Simulation summary

Within hybrid DFT (HSE06), the (11-20) surface of HgZn3S3Te (P3m1) (4.0 Å film) is found to have a theoretical band gap of 3.33 eV.